Calculated properties

[r2SCAN+U] AgFe₃O₆ (P-31m, trigonal): largest atomic magnetic moment = 3.91 μ_B, spontaneous magnetization = 0.29 T, magnitude of the spin polarisation P at the Fermi energy = 100 %, magnetic energy difference ΔE = E_other − E_FM (lowest-energy other order) = -28 meV per magnetic atom
[DFT (r2SCAN)] Cu₃O₄ (Fm-3m, cubic): largest atomic magnetic moment = 0.20 μ_B, spontaneous magnetization = 0.13 T, magnitude of the spin polarisation P at the Fermi energy = 65 %, magnetic energy difference ΔE = E_other − E_FM (lowest-energy other order) = 5 meV per magnetic atom
[r2SCAN+U+rVV10] Mn₄AsCl₅ (P2/m, monoclinic): largest atomic magnetic moment = 4.42 μ_B, spontaneous magnetization = 0.00 T, magnetic energy difference ΔE = E_other − E_FM (lowest-energy other order) = -44 meV per magnetic atom
[DFT (r2SCAN)] Gd₂OsO₇ (Pmma, orthorhombic): largest atomic magnetic moment = 6.86 μ_B, spontaneous magnetization = 0.00 T, magnetic energy difference ΔE = E_other − E_FM (lowest-energy other order) = -4 meV per magnetic atom
[DFT (r2SCAN)] Mn₃Ir₃Ga₂B (P-62m, hexagonal): largest atomic magnetic moment = 3.77 μ_B, spontaneous magnetization = 1.21 T, magnitude of the spin polarisation P at the Fermi energy = 13 %, magnetic energy difference ΔE = E_other − E_FM (lowest-energy other order) = 31 meV per magnetic atom
[DFT (r2SCAN)] LaNb₂O₆ (Cmmm, orthorhombic) (remark: the magnetic order is undecided): largest atomic magnetic moment = 0.12 μ_B, spontaneous magnetization = 0.05 T, magnitude of the spin polarisation P at the Fermi energy = 42 %, magnetic energy difference ΔE = E_other − E_FM (lowest-energy other order) = 2 meV per magnetic atom
[DFT (r2SCAN)] CoFe4VO8 (C2/m): largest atomic magnetic moment = 3.64 μ_B, spontaneous magnetization = 0.32 T, magnitude of the spin polarisation P at the Fermi energy = 56 %, magnetic energy difference ΔE = E_other − E_FM (lowest-energy other order) = -222 meV per magnetic atom
[DFT (r2SCAN)] Fe₂Se₃ (Cc, monoclinic): largest atomic magnetic moment = 3.39 μ_B, spontaneous magnetization = 0.00 T, magnetic energy difference ΔE = E_other − E_FM (lowest-energy other order) = -511.4 meV per magnetic atom
[DFT (r2SCAN)] Sr₂OsO₅ (C2/c, monoclinic): largest atomic magnetic moment = 0.77 μ_B, spontaneous magnetization = 0.00 T, magnetic energy difference ΔE = E_other − E_FM (lowest-energy other order) = -27 meV per magnetic atom
[DFT (r2SCAN)] Ra5PdTl2 (Fmmm): largest atomic magnetic moment = 0.18 μ_B, spontaneous magnetization = 0.03 T, magnitude of the spin polarisation P at the Fermi energy = 59 %, magnetic energy difference ΔE = E_other − E_FM (lowest-energy other order) = 40 meV per magnetic atom
[r2SCAN+rVV10] AgMnCl₃ (P6₃22, hexagonal): largest atomic magnetic moment = 4.41 μ_B, spontaneous magnetization = 0.00 T, magnetic energy difference ΔE = E_other − E_FM (lowest-energy other order) = -35.2 meV per magnetic atom
[r2SCAN+rVV10] RbCuRu₂O₆ (P-1, triclinic): largest atomic magnetic moment = 0.62 μ_B, spontaneous magnetization = 0.00 T, magnetic energy difference ΔE = E_other − E_FM (lowest-energy other order) = -14 meV per magnetic atom
[r2SCAN+rVV10] CoTaTe₂ (P2₁/c, monoclinic): largest atomic magnetic moment = 1.05 μ_B, spontaneous magnetization = 0.00 T, magnitude of the spin polarisation P at the Fermi energy = 0.0 %, magnetic energy difference ΔE = E_other − E_FM (lowest-energy other order) = -20 meV per magnetic atom
[DFT-PBE] La₂CoCrO₆ (P2₁/c, monoclinic): largest atomic magnetic moment = 2.20 μ_B, spontaneous magnetization = 0.30 T, magnetic energy difference ΔE = E_other − E_FM (lowest-energy other order) = 21 meV per magnetic atom
[DFT (r2SCAN)] Gd₃BiO₃ (C2/m, monoclinic): largest atomic magnetic moment = 6.86 μ_B, spontaneous magnetization = 0.00 T
[DFT (r2SCAN)] Ba₂TiReO₆ (Fm-3m, cubic): largest atomic magnetic moment = 1.18 μ_B, spontaneous magnetization = 0.00 T, magnetic energy difference ΔE = E_other − E_FM (lowest-energy other order) = -184.1 meV per magnetic atom
[r2SCAN+U] FeI3 (R-3c): largest atomic magnetic moment = 3.82 μ_B, spontaneous magnetization = 0.00 T, magnetic energy difference ΔE = E_other − E_FM (lowest-energy other order) = -109 meV per magnetic atom
[DFT (r2SCAN)] SrFe₂PdO₅ (P4/mbm, tetragonal): largest atomic magnetic moment = 3.63 μ_B, spontaneous magnetization = 0.00 T, magnetic energy difference ΔE = E_other − E_FM (lowest-energy other order) = -274 meV per magnetic atom
[r2SCAN+U] α-Cu₃V₂O₈ (P-1, triclinic) (remark: the magnetic order is undecided): largest atomic magnetic moment = 0.66 μ_B
[DFT (r2SCAN)] Sr₃NiH₂O₃ (Pmm2, orthorhombic): largest atomic magnetic moment = 1.27 μ_B, spontaneous magnetization = 0.00 T, magnetic energy difference ΔE = E_other − E_FM (lowest-energy other order) = -245 meV per magnetic atom
[DFT-PBE] KVCl3 (P63/mmc): largest atomic magnetic moment = 2.24 μ_B, spontaneous magnetization = 0.00 T, magnetic energy difference ΔE = E_other − E_FM (lowest-energy other order) = -216 meV per magnetic atom
[r2SCAN+U] CaCoTc₂O₆ (R3, rhombohedral): largest atomic magnetic moment = 2.55 μ_B, spontaneous magnetization = 0.00 T, magnetic energy difference ΔE = E_other − E_FM (lowest-energy other order) = -96 meV per magnetic atom
[DFT (r2SCAN)] KLaTc₂O₆ (Fm-3m, cubic): largest atomic magnetic moment = 1.42 μ_B, spontaneous magnetization = 0.00 T, magnetic energy difference ΔE = E_other − E_FM (lowest-energy other order) = -433.3 meV per magnetic atom
[r2SCAN+U] Li₃Fe₂O₅ (P1, triclinic): largest atomic magnetic moment = 3.92 μ_B, spontaneous magnetization = 0.00 T, magnetic energy difference ΔE = E_other − E_FM (lowest-energy other order) = -59 meV per magnetic atom
[DFT (r2SCAN)] LaPuOF₅ (P-6m2, hexagonal) (remark: the magnetic order is undecided): largest atomic magnetic moment = 3.67 μ_B, spontaneous magnetization = 0.46 T, magnetic energy difference ΔE = E_other − E_FM (lowest-energy other order) = 0.0 meV per magnetic atom
[DFT (r2SCAN)] Fe4NiP (Cmmm): largest atomic magnetic moment = 2.70 μ_B, spontaneous magnetization = 1.87 T, magnitude of the spin polarisation P at the Fermi energy = 36 %, magnetic energy difference ΔE = E_other − E_FM (lowest-energy other order) = 55 meV per magnetic atom
[r2SCAN+U] SrAcMnFeO₆ (P4/nmm, tetragonal): largest atomic magnetic moment = 3.86 μ_B, spontaneous magnetization = 0.78 T, magnetic energy difference ΔE = E_other − E_FM (lowest-energy other order) = 3 meV per magnetic atom
[DFT (r2SCAN)] Fe₇Co₄Si₅ (I-42m, tetragonal): largest atomic magnetic moment = 2.87 μ_B, spontaneous magnetization = 1.10 T, magnitude of the spin polarisation P at the Fermi energy = 62 %, magnetic energy difference ΔE = E_other − E_FM (lowest-energy other order) = 104 meV per magnetic atom
[DFT (r2SCAN)] LaEuScZrO₆ (P2₁, monoclinic) (remark: the magnetic order is undecided): largest atomic magnetic moment = 6.67 μ_B, spontaneous magnetization = 0.60 T, magnetic energy difference ΔE = E_other − E_FM (lowest-energy other order) = 0.0 meV per magnetic atom
[DFT (r2SCAN)] Cu₃(OH)₂F₄ (P2₁/c, monoclinic) (remark: the magnetic order is undecided): largest atomic magnetic moment = 0.72 μ_B, spontaneous magnetization = 0.10 T, magnetic energy difference ΔE = E_other − E_FM (lowest-energy other order) = -10 meV per magnetic atom
[DFT (r2SCAN)] KCu2Mg2V3O12 (C2/c): largest atomic magnetic moment = 0.68 μ_B, spontaneous magnetization = 0.00 T, magnetic energy difference ΔE = E_other − E_FM (lowest-energy other order) = -13 meV per magnetic atom
[DFT (r2SCAN)] Sr₃Cr₂W₂O₁₂ (R3m, rhombohedral): largest atomic magnetic moment = 2.26 μ_B, spontaneous magnetization = 0.00 T, magnetic energy difference ΔE = E_other − E_FM (lowest-energy other order) = -54 meV per magnetic atom